Simulation summary

a collision-limit estimate on r²SCAN-D4//PBE0-D3(BJ) with Lindemann falloff gives the gas-phase reaction Al(N(CH3)2)2(CH3) → Al(N(CH3)2)(CH3) + N(CH3)2 (remark: not checked against measurements) a decadic logarithm of the maximum rate coefficient in s⁻¹ at 300 °C in 100 Pa of N$_{2}$ of -12.3.
GGA-PBEsol predicts that diffusion of the Si vacancy along the (131) twin boundary in C54 TiSi2 (axes ordered a < b < c) (remark: not checked against measurements) has an energy change on moving the defect from bulk TiSi$_{2}$ to the boundary (negative if energetically favourable) of -1.26 eV.
LC-ωPBE-D3(BJ)/SMD//B3LYP-D4 with no outer waters predicts that the aqueous conversion of [Cu(C2H3N3)(H2O)5]²⁺ (octahedral, doublet, ligand bound by 1 ring N, protonated at ring N) to [Cu(C2H3N3)(H2O)3]²⁺ (square planar, doublet, ligand bound by 1 ring N, protonated at ring N) (balanced by liquid water; ligand, in any protonation state: 1,2,4-triazole) (remark: not checked against measurements) has a standard-state Gibbs free energy change (25 °C) of 13.7 kJ mol⁻¹.
r²SCAN + a Boltzmann size-effect model gives W$_{2}$CoB$_{2}$ [Immm] ((110) single crystal, in-plane transport perpendicular to [1-11], fully diffuse surface scattering (p = 0)) (remark: not checked against measurements; its bulk resistivity comes from a calculation that missed its lab check) a ρ(295 K) of a square wire, w = h = 5 nm of 40.8 micro-ohm cm, a ρ(295 K) of a square wire, w = h = 10 nm of 29.4 micro-ohm cm and a ρ(295 K) of a square wire, w = h = 20 nm of 23.8 micro-ohm cm.
RPBE//r²SCAN+rVV10 gives the etch step *HfF5 + *O + HF(g) + H2O(g) → *HfF5-F + *O-H + H2O(g) (HF splitting its H-F bond over HfF5 and O, with H2O as the proton's relay) on surface-fluorinated monoclinic HfO$_{2}$(-111) (F coverage: 18.3 atoms/nm²) (1.31 nm² supercell) (remark: not checked against measurements; the surface is metastable, as it has a lower form) a coadsorption energy of the two molecules before reaction (negative = bound) of -0.71 eV.
harmonic transition-state theory on optB88-vdW//rev-vdW-DF2 predicts that cyclo[C(CHCH)CH(O)CHCHCHCH]_ads → cyclo[C(CHC)CH(O)CHCHCHCH]_ads + H_ads at the ruthenium (10-15) surface (remark: the same calculation in rev-vdW-DF2 missed its lab check on barriers) has a log10 k$_{f}$(200 °C) in s⁻¹ of 13.0, a log10 k$_{f}$(300 °C) in s⁻¹ of 13.1, a log10 k$_{f}$(400 °C) in s⁻¹ of 13.1 and a log10 k$_{b}$ (s⁻¹ per site, unit coverages) at 300 °C of 5.5.
ωB97M-V//r²SCAN+rVV10 gives the reaction Sn(CH3)* + 3 F* → Sn vacancy + SnF3(CH3)(g) at a top Sn atom (originally bonded to 6 F) on (001) SnF$_{4}$ surface (1.65 nm² supercell) (remark: not checked against measurements) a desorption energy of the etching product of 4.47 eV.
harmonic transition-state theory on r²SCAN+rVV10//rev-vdW-DF2 predicts that the bond-breaking step that turns adsorbed SiHI$_{2}$ into adsorbed SiHI plus iodine adatom on Ni/Si-terminated NiSi(111) (remark: the same calculation in rev-vdW-DF2 missed its lab check on barriers) has a log10 k$_{f}$(200 °C) in s⁻¹ of 11.9, a log10 k$_{f}$(300 °C) in s⁻¹ of 12.1, a log10 k$_{f}$(400 °C) in s⁻¹ of 12.2 and a log10 k$_{b}$ (s⁻¹ per site, unit coverages) at 300 °C of 5.5.
r²SCAN gives the 12 non-hydroxyl O atoms (those within 4 Å of the defect) at interstitial H (charge +1; as a hydroxyl; nearest metals Zn at 2.3 Å, Ga at 2.5 Å, In at 2.6 Å, Zn at 2.8 Å and In at 2.9 Å) in underdense amorphous InGaZnO$_{4}$ of density 5.53 g/cm³ (remark: not checked against measurements; a learned potential made the glass; without the cell's charged background, about 0.2 eV higher per unit of positive charge) a mean O 1s ΔBE (initial state, same atoms, defective minus defect-free) of 0.21 eV.
harmonic transition-state theory on r²SCAN+rVV10//rev-vdW-DF2 predicts that the reaction cyclo[C(CH2CH3)CH2CH2CHCH]* → EtCpH* + H* on Al/Ir-terminated IrAl(110) (EtCpH: 1-ethylcyclopentadiene) (remark: the same calculation in rev-vdW-DF2 missed its lab check on barriers; the barrier may be too low, as DFT didn't follow the whole path) has a log10 k$_{f}$(200 °C) in s⁻¹ of 9.1, a log10 k$_{f}$(300 °C) in s⁻¹ of 9.8, a log10 k$_{f}$(400 °C) in s⁻¹ of 10.3 and a log10 k$_{b}$ (s⁻¹ per site, unit coverages) at 300 °C of 1.2.
r²SCAN+rVV10 gives the reaction O-H* + O-Zr(NEtMe)3* → (O)2Zr(NEtMe)2* + HNEtMe (later ligand exchange; following O-H* + Zr(NEtMe)4 → O-Zr(NEtMe)3* + HNEtMe; the grafted Zr is bonded to one O of the surface) on amorphous SiO$_{2}$ with an areal OH density of 4.1 groups/nm² (1.45 nm² supercell) (remark: one patch of a glass that a learned potential made) a Bader net atomic charge on the reacting O atom, transition state of -1.55 e, a Bader net atomic charge on the reacting H atom, transition state of 0.57 e, a Bader net atomic charge on the reacting Zr atom, transition state of 2.42 e and a Bader net atomic charge on the reacting N atom, transition state of -1.26 e.
r²SCAN on a learned potential's geometries gives one additional F atom incorporated in an amorphous WN matrix (averaged over the simulated samples) (remark: a learned potential made the glass) a mean hop length along the easiest endless path of 1.3 Å.